compound; system; functional; remark; result
cluster of 6 copper atoms on the (100) face of silicon (2×1 reconstruction), with one NH2 and one H coadsorbed on every dimer and all NH2 lined up on one side of the row; most stable structure located, not reacted with the substrate; PBEsol; "the same calculation in r2SCAN+rVV10 missed its lab check; an atom lies within the surface; includes the cost of raising sunken adatoms to the surface; a larger cell may hold a lower, longer shape; rests on an intact structure that is metastable against reacting with the surface"; binding energy per atom against isolated adatoms (positive if bound) 0.53 eV
Ag_4 on low-temperature (α) cristobalite SiO2(101), 4.9 F·nm⁻²; most stable structure located, not reacted with the substrate; rev-vdW-DF2; the same calculation in r2SCAN+rVV10 missed its lab check; "binding energy per atom against isolated adatoms (positive if bound) 1.13 eV; energy to detach one atom as an isolated adatom 1.96 eV; energy per atom relative to the bulk metal 1.48 eV; binding energy per atom against free atoms (positive if bound) 1.28 eV; energy to split into adsorbed clusters of 2 and 2 atoms 1.03 eV"
a 6-atom Sn cluster on bare TiN(100); lowest form found, unreacted with the surface; PBEsol; "the same calculation in r2SCAN+rVV10 missed its lab check; a larger cell may hold a lower, longer shape"; "binding energy per atom against isolated adatoms (positive if bound) 0.31 eV; energy to detach one atom as an isolated adatom 0.29 eV; energy to split into adsorbed clusters of 4 and 2 atoms -0.05 eV; energy to split into adsorbed clusters of 3 and 3 atoms 0.32 eV"